Calculated properties

| Compound | Symmetry | System | Theory | Remark | Result |
|---|---|---|---|---|---|
| interstitial hydrogen near the interface between amorphous SiO₂ and the underlying amorphous InGaZnO₄ | - | on the a-InGaZnO₄ side, 1.9 Å from interface 2, bonds: 1 O at charge +1, 1 Zn at charge -1 | DFT (r2SCAN) | one site in one model; one charge is only metastable; the glass itself may hold the carrier; the same calculation in HSE06 missed its lab check | (+1/-1) charge transition level above the VBM of amorphous InGaZnO₄ 2.39 eV |
| amorphous In-Ga-Zn-O (In:Ga:Zn = 3:1:1) | - | Zn atom (neighbours O at 1.93, 1.96, 2.02 and 2.12 Å; nearest metal Zn at 3.10 Å; 2.3 Å from the defect) at an O vacancy (charge +2; the missing O was bonded to 2 In and 2 Zn; nearest metals In at 2.0 Å, Zn at 2.3 Å, Zn at 2.3 Å, In at 3.0 Å and Zn at 3.4 Å) | HSE06 ΔSCF on r2SCAN geometries | not checked against measurements; a learned potential made the glass; includes a lasting rearrangement of the glass; without the cell's charged background, about 0.2 eV higher per unit of positive charge | Zn 2p XPS binding energy shift vs. the mean over Zn atoms in the defect-free film 0.80 eV |
| reaction GeH₂Br₂(g) → GeHBr₂(g) + H(g) | - | - | PBE0-D3(BJ)//ωB97X-D3(BJ) | not checked against measurements | BDE at 0 K 3.18 eV |
| gas-phase dissociative electron attachment e⁻ + RuCp → Ru⁻ + Cp | - | - | PBE0-D3(BJ)//ωB97X-D3(BJ) | not checked against measurements; an atom's spin-orbit lowering may be too small | reaction threshold energy from thermochemistry at 0 K 2.31 eV |
| free-standing (101) slab of tetragonal (P42/nmc) HfO₂ with 3 cation layers | - | Miller indices referred to a 3.6 × 3.6 × 5.2 Å cell, 4 H₂O adsorbed per 45 Å² surface cell on each side | one-shot HSE06 on r2SCAN+rVV10 orbitals and geometries | not checked against measurements; it may have no barrier to the lower form; sensitive to the arrangement of H; only metastable; the k-mesh can miss a band edge | χ (bulk CBM, two-surface average) 0.11 eV |
| gaseous AlOCl | - | name: chlorooxoaluminium | CCSD(T)//ωB97X-D3(BJ) | not checked against measurements | vertical ionization potential 10.31 eV; ionization energy (adiabatic) 10.03 eV; electron affinity (vertical) 0.93 eV; adiabatic electron affinity 1.66 eV; anion vertical detachment energy 2.41 eV |
| low-density amorphous InGaZnO₄ (5.24 g/cm³) | - | In atom (with a share of the trapped electrons; neighbours O at 2.09, 2.18, 2.19 and 2.19 Å; nearest metal In at 2.86 Å; 2.59 Å from the defect) at interstitial H (charge -1; as a hydroxyl; nearest metals In at 2.6 Å, Zn at 2.6 Å, Ga at 3.0 Å, Ga at 3.0 Å and Ga at 3.1 Å) | DFT (r2SCAN) | a learned potential made the glass; metals trap two of the electrons, and in HSE06 such forms are almost never as stable as charge +1 | increase in s-electron count within the atomic sphere relative to the same atom without the defect 0.05 |
| wurtzite AlN with 8.33% Mg and 8.33% Si on the cation sublattice | - | (0001) film, biaxial strain ε = +1%, one quasi-random cation arrangement in an Al₄₀Mg₄Si₄N₄₈ cell | DFT (LDA) | the same calculation in r2SCAN+rVV10 missed its lab check | high-frequency relative permittivity ε_∞ perpendicular to c 4.51; ε_zz^∞ (z ∥ c) 4.73 |
| H-transfer step from adsorbed CHCHCHCHCHO to the Cu(111) surface, CHCHCHCHCHO* → CHCHCCHCHO* + H* | - | - | harmonic transition-state theory on r2SCAN+rVV10//rev-vdW-DF2 | the same calculation in rev-vdW-DF2 missed its lab check on barriers | base-10 logarithm of the forward reaction rate constant in s⁻¹ at 200 °C 2.2; base-10 logarithm of the forward reaction rate constant in s⁻¹ at 300 °C 4.2; base-10 logarithm of the forward reaction rate constant in s⁻¹ at 400 °C 5.6; log10 of the reverse rate constant in s⁻¹ at 300 °C, per site at unit coverages 6.3 |
| SiBr₂Cl₂(a) → SiBrCl₂(a) + Br(a) on the Si-terminated (10-12) face of TaSi₂ | - | - | RPBE//rev-vdW-DF2 | - | apparent activation barrier, referenced to the gas-phase reactant 0.86 eV |
| an isolated pair of neutral Cl and Ar atoms | - | lowest electronic state found | scalar-relativistic r2SCAN | - | highest occupied molecular orbital (HOMO) energy at r = 1.6 Å -2.60 eV; highest occupied molecular orbital (HOMO) energy at r = 1.8 Å -4.40 eV; highest occupied molecular orbital (HOMO) energy at r = 2 Å -6.10 eV; highest occupied molecular orbital (HOMO) energy at r = 2.2 Å -7.41 eV; highest occupied molecular orbital (HOMO) energy at r = 2.4 Å -7.88 eV; highest occupied molecular orbital (HOMO) energy at r = 2.6 Å -8.04 eV |
| SiO₂(101) surface (α-cristobalite) bearing 4.9 OH/nm² as single silanols | - | reaction O-H* + SiMe3(NC4H8) → O-SiMe2(NC4H8)* + CH4 (first ligand exchange), 1.63 nm² surface cell | rev-vdW-DF2//r2SCAN+rVV10 | not checked against measurements | pre-reaction adsorption energy, negative when bound -0.99 eV; reaction energy from separated reactants to separated products -1.71 eV; reaction energy from separated reactants to separated products, best site found -2.02 eV; energy of the adsorbed products relative to the separated reactants, before desorption -1.86 eV; product desorption energy 0.15 eV |
| an isolated pair of neutral Fe and Os atoms | - | lowest electronic state found | scalar-relativistic r2SCAN | - | highest occupied molecular orbital (HOMO) energy at r = 0.7 Å -4.87 eV; highest occupied molecular orbital (HOMO) energy at r = 0.8 Å -4.60 eV; highest occupied molecular orbital (HOMO) energy at r = 0.9 Å -4.52 eV; highest occupied molecular orbital (HOMO) energy at r = 1 Å -4.42 eV; highest occupied molecular orbital (HOMO) energy at r = 1.1 Å -3.72 eV; highest occupied molecular orbital (HOMO) energy at r = 1.2 Å -3.80 eV |
| gaseous SiH3(OAc) | - | - | PBE0-D3(BJ) | - | Si-H bond distance, center to ligand 1.480 Å; shortest Si-O bond length (center to ligand) 1.694 Å; maximum centre–ligand Si–O bond distance 2.761 Å; IAO charge on the central Si 0.88 e; net Bader charge on the Si center 2.85 e |
| isolated fluorine adatom on an unsupported 2H-WS₂ monolayer | - | - | hybrid DFT (HSE06) | such sites, shapes and spins missed their lab check | height of fluorine above the surface atomic plane of the 2D layer (charge state 0) 1.73 Å; Bader charge of the F atom in charge state 0 -0.54 e; total spin magnetization for charge state -1 0.0 μ_B; F–S bond length to the nearest neighbor (q = -1) 2.48 Å; height of fluorine above the surface atomic plane of the 2D layer (charge state -1) 1.71 Å; Bader charge of the F atom in charge state -1 -0.77 e |
| gas-phase dissociative electron attachment e⁻ + InMeBr → InBr⁻ + CH3 | - | - | r2SCAN-D4//ωB97X-D3(BJ) | not checked against measurements | reaction threshold energy from thermochemistry at 0 K -0.05 eV |
| loss of O⁻ from PtOCl₂ on gas-phase electron attachment to leave neutral PtCl₂ | - | - | r2SCAN-D4//ωB97X-D3(BJ) | not checked against measurements; a ground state's spin is unsure | reaction threshold energy from thermochemistry at 0 K 1.45 eV |
| beta-N₄Si₃ | P6₃/m | interstitial Sb (Sbᵢ) diffusion, path: the lowest for long-range travel along one line, charge +1 | DFT (PBEsol) | not checked against measurements | activation energy for migration 0.09 eV; activation volume for migration (positive when the barrier increases with pressure) -0.1 Å3; strain derivative of the migration barrier for biaxial strain in the (001) plane (tensile positive) -13 meV/%; slope of the hopping barrier versus tensile strain for uniaxial loading along [100] -4 meV/% |
| isolated neutral Sn–Pb atom pair | - | lowest-energy electronic solution found, vs. two non-interacting atoms | scalar-relativistic CCSD(T) | not checked against measurements; lacks spin-orbit coupling, which matters here | energy relative to the separated atoms at R = 2 Å 3.016 eV; energy relative to the separated atoms at R = 2.2 Å 0.092 eV; energy relative to the separated atoms at R = 2.4 Å -1.438 eV |
| Ge monolayer on Si(001)-(2×1), bare except at the reaction site | - | reaction SiH2* → SiH* + H* (decomposition of an adsorbed fragment; the group's H moves to a surface Ge atom that is bonded to its site) bridging neighbouring atoms of two dimers in one row (Ge and Ge), 2.36 nm² surface cell | r2SCAN+rVV10 | the reference surface relaxed to a lower form | d(H-Ge) of the new bond, product 1.54 Å |
| decomposition of chemisorbed or physisorbed CH₃CN to surface-bound CH₂CN and H on Ni/Si-terminated NiSi(111) | - | - | optB88-vdW//rev-vdW-DF2 | the same calculation in rev-vdW-DF2 missed its lab check | E_a from the adsorbed reactant 1.18 eV; apparent activation barrier, referenced to the gas-phase reactant -0.66 eV |
| gaseous Te(SMe)2 | - | name: bis(methanethiolato)tellurium | r2SCAN-D4//ωB97X-D3(BJ) | not checked against measurements | vertical ionization potential 8.00 eV; ionization energy (adiabatic) 7.68 eV; adiabatic electron affinity 1.22 eV; anion vertical detachment energy 2.18 eV |
| β-Ga₂O₃ | - | As substituting for O, lowest-energy configuration for each charge state | DFT (r2SCAN) | not checked against measurements | lowest principal value of the elastic dipole tensor for q = +1, E_F = E_VBM (positive = expansive) 9.7 eV; intermediate principal value of the elastic dipole tensor (positive = expansive) for charge state +1, Fermi level at the VBM 22.2 eV; highest principal component of the elastic dipole tensor, P_max (charge state +1, Fermi level at the valence band maximum, positive for expansion of the host) 25.4 eV |
| the reaction TiF2* + H* → TiF* + HF* on Si-terminated C49-TiSi2(021) (axes a < c < b) | - | - | harmonic transition-state theory on rev-vdW-DF2 | this method missed its lab check on barriers; the surface itself rearranges; the saddle is only one stage's, and another may be higher; DFT didn't follow the whole path | log₁₀(k_1/s⁻¹), forward step, per site with θ = 1 for each adsorbed reactant, T = 200 °C -4.4; log₁₀(k_1/s⁻¹), forward step, per site with θ = 1 for each adsorbed reactant, T = 300 °C -1.2; log₁₀(k_1/s⁻¹), forward step, per site with θ = 1 for each adsorbed reactant, T = 400 °C 1.0 |
| gaseous RhOF | - | name: fluorooxorhodium | ωB97M-V//ωB97X-D3(BJ) | not checked against measurements | vertical ionization potential 10.68 eV; ionization energy (adiabatic) 10.32 eV; electron affinity (vertical) 2.54 eV; adiabatic electron affinity 2.69 eV; anion vertical detachment energy 2.87 eV |
| InP | - | Fe substituting for In, neutral charge state, spin moment 5 μ_B, defect density 1×10²⁰ cm⁻³ | r2SCAN + T-matrix and Boltzmann transport | this method missed its lab check; leaves out scattering by the defect's spin or reorientation | κ_L reduction at room temperature 44 %; Δ(1/κ) at room temperature 12 m K/kW |
| dissociative ionization of gaseous HfCl₂(OH) to HfCl₂⁺ + OH + 2e⁻ by electron impact | - | - | PBE0-D3(BJ)//ωB97X-D3(BJ) | not checked against measurements | reaction threshold energy from thermochemistry at 0 K 13.05 eV |
| amorphous In-Ga-Zn-O (In:Ga:Zn = 2:3:1) | - | O atom (bonded to 1 In, 1 Ga and 1 Zn; 3.39 Å from the defect) at interstitial H (charge -1; as a hydroxyl; nearest metals Ga at 2.5 Å, Ga at 2.7 Å, In at 2.8 Å, In at 3.0 Å and Ga at 3.2 Å) | DFT (r2SCAN) | not checked against measurements; a learned potential made the glass; it may ionize in a larger cell; metals trap two of the electrons, and in HSE06 such forms are almost never as stable as charge +1; without the cell's charged background, about 0.2 eV higher per unit of positive charge; with the core hole its sign may differ | initial-state O 1s core-level binding energy shift relative to the O average in the defect-free film -0.07 eV; initial-state ΔBE(O 1s) vs. the same atom without the defect 0.16 eV |
| clean Ru(0001) | - | reaction AlMe3 → C3H8Al* + H* (by C-H scission; AlMe3 = trimethylaluminium) at a full inhibitor layer of butanethiol (bound by BuSH → C4H9S* + ½ H2; 5.7 per nm²), 1.57 nm² supercell | r2SCAN+rVV10 | other bonds change too; the inhibitors move aside, over an unknown barrier | q_Bader of the reacting C atom at the transition state -0.32 e; q_Bader of the reacting H atom at the transition state -0.16 e |
| (100) facet of HfF₄ | - | reaction Hf(TMEDA)* + 4 F* → Hf vacancy + HfF4(TMEDA)(g) (TMEDA = tetramethylethylenediamine) at a top Hf atom (originally bonded to 6 F), 1.52 nm² surface cell | HSE06-D3(BJ)//r2SCAN+rVV10 | not checked against measurements | E_des of the etch product 2.96 eV |
| tetragonal (P42/nmc) HfO2 with Ca on 6.25% of the cation sites and Mo on 6.25% of the cation sites | - | stress-free, one quasi-random Hf28Ca2Mo2O64 cell | r2SCAN+rVV10 | the tetragonal cell is distorted, and is tetragonal only on average | effective coordination number of Ca 7.5; average bond length of Ca 2.349 Å; effective coordination number of Hf 6.6; average bond length of Hf 2.135 Å; effective coordination number of Mo 4.3; average bond length of Mo 1.823 Å |
| Si | - | complex of a substitutional B dopant and a substitutional Ga dopant, charge -1, spin 1/2, about C3v symmetry, nucleus: Si with 4 Si at 2.36 to 2.37 Å, 6.08 Å from the atom with the most spin, mean of 3 alike | hybrid DFT (HSE06) | probably depends on the cell's size | ∫(ρ↑ − ρ↓) dV over the atom's Voronoi cell 0.021 electrons; s-projected spin magnetization within the atom's PAW sphere 0.001 electrons; p-orbital spin population in the atom's PAW sphere 0.010 electrons; d-projected spin magnetization within the atom's PAW sphere 0.001 electrons |